HSE06 predicts that the (001) surface of ScPtAl [Pnma] (11.3 Å film) has a theoretical band gap E_g of 0.00 eV.
HSE06 gives Au2CuSn3 [Cmcm] a theoretical band gap E_g of 0.00 eV.
r2SCAN predicts that the (10-11) surface of Sr3Bi2 [R-3c] (10.4 Å film) has a theoretical band gap E_g of 0.86 eV.
HSEsol gives a (11-20)-oriented CdInSbSe surface [R3m] (9.0 Å film) a theoretical band gap E_g of 1.67 eV.
LDA predicts that a (110) slab of Hf2NbGa (about 7 Å thick, with In for the outermost Ga) has a theoretical band gap E_g of 0.00 eV.
r²SCAN+rVV10 predicts that a (11-20)-oriented KZn4P3 surface [R-3m] (10.0 Å film) has a theoretical band gap E_g of 0.96 eV.
HSE06 predicts that the (001) surface of Mg6Ga5Al [Immm] (19.2 Å film) has a theoretical band gap E_g of 0.00 eV.
HSEsol gives a (010) slab of CaNiAl (about 8 Å thick (on the ordered crystal's own axes), with Co for the outermost Ni) a theoretical band gap E_g of 0.00 eV.
PBEsol predicts that a (100) slab of LaCoNiAs2 (about 8 Å thick) has a theoretical band gap E_g of 0.00 eV.
BEEF-vdW predicts that CrMnRuAs [F-43m] has a theoretical band gap E_g of 0.00 eV.
BEEF-vdW predicts that a (100)-oriented Pt4Cu3Sn surface [I4/mmm] (10.0 Å film) has a theoretical band gap E_g of 0.00 eV.
HSE06 predicts that Ba4SrPbCa2Se6S2 [P1] has a theoretical band gap E_g of 2.68 eV.